fluorinated m-HfO2(-111) at a coverage of 18.3 F atoms nm⁻², surface Hf atom (bonded to 3 O and 4 F, and to F of the adsorbate; 2.1 Å below the adsorbate-free surface's top heavy atom) beside intact adsorbed ClF3, coverage 0.76 × 10¹⁴ cm⁻²
functional: PBEsol ΔSCF on r2SCAN+rVV10 geometries
remark: its lab check passed, but had no case like this; the surface is metastable, as it has a lower form; partly dissociated, with a bond stretched by over 18%; a bond of the surface opens; less sure for a transition metal in a compound
Hf 4f7/2 CLS relative to the substrate component: 0.96 eV